First-principles data

Calculations on intermetallic Sc4CdCu2Zn (R-3m) ((0001) plane strained biaxially by +1.5%) with PET-OMat-S (machine-learned potential) yield an energy relative to the unstrained cell of 3.973 meV/atom and a mean in-plane stress, positive in tension of 2.206 GPa.
With PET-OMat-S (machine-learned potential), we obtain for Ca3Ga2O6 (calcium gallium oxide) (I4/mmm) (+1% uniaxial strain parallel to [100]) an energy relative to the unstrained cell of 0.127 meV/atom and a uniaxial stress, positive in tension of 0.349 GPa.
With r2SCAN, we obtain for NaSrHgBi (F-43m) (-4.5% biaxial strain in the (001) plane, other dimensions held) an energy relative to the unstrained cell of 31.72 meV/atom and a mean in-plane stress, positive in tension of -4.015 GPa.
Calculations on intermetallic Fe2PtAl3 (P4/mmm) (-1% uniaxial strain parallel to [100]) with PET-OMat-S (machine-learned potential) yield an energy relative to the unstrained cell of 0.551 meV/atom and a uniaxial stress, positive in tension of -1.419 GPa.